r2SCAN gives cleavage on the (01-12) plane of TiSi2 (space group P6222) (C40 structure, cut between atomic planes 0.44 Å apart, with 1 Si per cell outermost on one side and 2 Si per cell on the other) a bonds cut per unit area of the cleavage plane of 48.7 per nm² and a longitudinal modulus along the plane normal of 323 GPa.